Calculated properties

Compound; Space group; Case; Method; Remark; Result
RbKCu2C4; P-4m2, tetragonal; -; DFT-r2SCAN; -; mean electron mass 0.42 m_e
Be2Si2P3Sb; C2, monoclinic; -; DFT-PBEsol; -; energy of formation -0.23 eV/atom
Ni7AgIn4; Imm2, orthorhombic; pressure: 2.5 GPa; DFT-r2SCAN; -; density of states within about 0.4 eV of the Fermi level 0.656 states/eV per atom
CaCoRuGe2; F222, orthorhombic; I-4m2 configuration; DFT-r2SCAN; -; volume 17.1 Å³/atom
GdTe2; P4/nmm; +2% uniaxial strain along [001]; DFT-PBEsol; -; mean transverse strain -0.391 %
Fe3Pd4Si; I4/mmm, tetragonal; -; PET-OMat-S (machine-learned potential); not the ground state; energy of formation -0.17 eV/atom
MnRu2Ga; R-3m, rhombohedral; +1.5% isotropic strain within the (10-10) plane; DFT-HSE06; -; "density of states within about 0.4 eV of the Fermi level 0.525 states/eV per atom; largest spin moment on one atom 3.765 μB; energy relative to the unstrained cell 7.745 meV/atom; mean in-plane stress, positive in tension 5.923 GPa"
FePdS2; P-6m2, hexagonal; -; r2SCAN+rVV10; -; "density of states within about 0.2 eV of the Fermi level 0.543 states/eV per atom; mean Fermi velocity 3.916 10⁵ m/s; spin polarisation near the Fermi level 31.18 %; largest spin moment on one atom 2.539 μB"
Zn3PrBi2; P-3m1, trigonal; keeping the Li3PrBi2 lattice; DFT-PBEsol; -; calculated band gap 0.00 eV
TaIrCo4; F-43m, cubic; -; DFT-HSE06; -; calculated band gap 0.00 eV
WPtNi2Al4; R3m; +2.25% uniaxial strain along [11-20], other dimensions held; DFT-r2SCAN; -; calculated band gap 0.00 eV
SrTe3; P-42_1m, tetragonal; -; GAM; -; "hole mass (harmonic mean over directions) 0.828 m_e; shear modulus (Hill average) 7.33 GPa; Young's modulus (Hill average) 19.39 GPa; elastic constant C11 33.36 GPa; elastic constant C12 24.69 GPa"
LaNiGa3; I4mm; +0.75% uniaxial strain along [001]; DFT-PBEsol; -; "density of states within about 0.2 eV of the Fermi level 0.501 states/eV per atom; energy relative to the unstrained cell 0.281 meV/atom; uniaxial stress, positive in tension 0.704 GPa"
CoNi2Si4; R-3m, rhombohedral; -; MACE-MPA-0 (machine-learned potential); -; "shear modulus (Hill average) 29.81 GPa; Young's modulus (Hill average) 83.82 GPa; elastic constant C11 165.5 GPa; elastic constant C12 147.8 GPa; elastic constant C13 107.5 GPa; elastic constant C33 299.7 GPa"
Ag8Ga; I4/mmm, tetragonal; -; DFT-PBEsol; -; "elastic constant C33 138.0 GPa; elastic constant C44 45.33 GPa; Poisson's ratio (Hill average) 0.386; longitudinal speed of sound in a polycrystal 3.855 km/s; transverse speed of sound in a polycrystal 1.664 km/s; elastic Debye temperature 219.7 K"
SrSO; Imm2; -; DFT-PBEsol; -; energy of formation -1.78 eV/atom